Computed values

Crystal & Case & Functional & Remark & Result \\
\hline
SiOC(CH3)(CHC(CH3)(O))* → acac* + Si* on the Rh(111) surface & acac: acetylacetonate & harmonic transition-state theory on rev-vdW-DF2 & this method missed its lab check on barriers & 200 °C forward rate constant, log10(k/s⁻¹) 5.4; 300 °C forward rate constant, log10(k/s⁻¹) 6.8; 400 °C forward rate constant, log10(k/s⁻¹) 7.8; log10 of the backward rate constant in site⁻¹ s⁻¹ at 300 °C and unit coverages 9.3 \\
the reaction Ti(HI)(NH)I3* → Ti(NH)I3* + HI* on N/Ti-terminated TiN(100) & - & harmonic transition-state theory on optB88-vdW//rev-vdW-DF2 & the same calculation in rev-vdW-DF2 missed its lab check on barriers; the barrier may be far too high, as the path may not begin at the reactant's lowest pose; only an estimate, as no saddle converged & 200 °C forward rate constant, log10(k/s⁻¹) 3.3; 300 °C forward rate constant, log10(k/s⁻¹) 4.8; 400 °C forward rate constant, log10(k/s⁻¹) 5.8; log10 of the backward rate constant in site⁻¹ s⁻¹ at 300 °C and unit coverages 3.5 \\
HF* → F* + H* on Al-terminated Al3Ti(110) & - & harmonic transition-state theory on RPBE//rev-vdW-DF2 & - & 200 °C forward rate constant, log10(k/s⁻¹) 9.2; 300 °C forward rate constant, log10(k/s⁻¹) 9.5; 400 °C forward rate constant, log10(k/s⁻¹) 9.7; log10 of the backward rate constant in site⁻¹ s⁻¹ at 300 °C and unit coverages 1.6; log10 of the reactive sticking probability at 300 °C -2.8 \\
splitting of surface-bound SiCl2I2 into surface-bound SiCl2I and one iodine adatom on the silicon/titanium-terminated (131) face of C54 TiSi2 (a-axis shortest, c-axis longest) & - & harmonic transition-state theory on r2SCAN+rVV10//rev-vdW-DF2 & the same calculation in rev-vdW-DF2 missed its lab check on barriers; an adsorbate has partly split; it probably has a faster way to split & 200 °C forward rate constant, log10(k/s⁻¹) 12.2; 300 °C forward rate constant, log10(k/s⁻¹) 12.2; 400 °C forward rate constant, log10(k/s⁻¹) 12.2 \\
cyclo[CH2CH2CH2CH2CHCH]* → cyclo[CH2CH2CH2CHCHCH]* + H* on Ru(10-11) & - & harmonic transition-state theory on optB88-vdW//rev-vdW-DF2 & the same calculation in rev-vdW-DF2 missed its lab check on barriers & 200 °C forward rate constant, log10(k/s⁻¹) 11.3; 300 °C forward rate constant, log10(k/s⁻¹) 11.6; 400 °C forward rate constant, log10(k/s⁻¹) 11.8; log10 of the backward rate constant in site⁻¹ s⁻¹ at 300 °C and unit coverages 7.6; log10 of the reactive sticking probability at 300 °C 0.0 \\
F atom transfer from adsorbed SiCl2F to the Si-terminated (112) surface of tetragonal MoSi2, leaving SiCl2* & - & harmonic transition-state theory on rev-vdW-DF2 & this method missed its lab check on barriers; the saddle has no imaginary mode on a rigid slab & 200 °C forward rate constant, log10(k/s⁻¹) 7.8; 300 °C forward rate constant, log10(k/s⁻¹) 8.5; 400 °C forward rate constant, log10(k/s⁻¹) 9.1; log10 of the backward rate constant in site⁻¹ s⁻¹ at 300 °C and unit coverages 6.8 \\
reaction NH3* + Cl* → NH2* + HCl* on Ni/Si-terminated NiSi(010) (axes b < a < c) & - & harmonic transition-state theory on r2SCAN+rVV10//rev-vdW-DF2 & the same calculation in rev-vdW-DF2 missed its lab check on barriers; a lower minimum lies just before the saddle & log10 of the forward rate constant in s⁻¹ at 200 °C, per site at unit coverages -0.4; log10 of the forward rate constant in s⁻¹ at 300 °C, per site at unit coverages 2.2; log10 of the forward rate constant in s⁻¹ at 400 °C, per site at unit coverages 4.1 \\
BH2OC(CH3)(CHC(CH3)(O))(ads) → BHOC(CH3)(CHC(CH3)(O))(ads) + H(ads) on Cu(111) & - & harmonic transition-state theory on r2SCAN+rVV10//rev-vdW-DF2 & the same calculation in rev-vdW-DF2 missed its lab check on barriers & 200 °C forward rate constant, log10(k/s⁻¹) 7.9; 300 °C forward rate constant, log10(k/s⁻¹) 8.9; 400 °C forward rate constant, log10(k/s⁻¹) 9.5; log10 of the backward rate constant in site⁻¹ s⁻¹ at 300 °C and unit coverages 9.9; log10 of the reactive sticking probability at 300 °C -2.9 \\